Computed values

With r2SCAN meta-GGA, we obtain for BaAu4Si (Cmcm) an unscreened intraband plasma energy of 3.53 eV, a minimum Drude plasma frequency over polarization directions of 3.20 eV, a plasmonic FOM (−Re ε/Im ε) at 633 nm of 0.58, an α$_{s}$ (opaque sample) of 37 %, a daylight transmittance of a 10 nm film of 33 % and a width of the energy range where the principal components of Re ε differ in sign of 0.00 eV.
With r2SCAN meta-GGA, we obtain for YMnRuP$_{2}$ (I$\bar{4}$m2) (remark: metallic, and in good metals electrons carry most of the heat) a ratio of bulk to shear moduli (K/G) of 1.77, a longitudinal sound velocity of 6.09 km/s, a transverse sound velocity of 3.46 km/s, a v$_{m}$ of 3.84 km/s, a Debye temperature θ$_{D}$ of 460 K and a κ$_{L}$,min of 1.2 W m⁻¹ K⁻¹.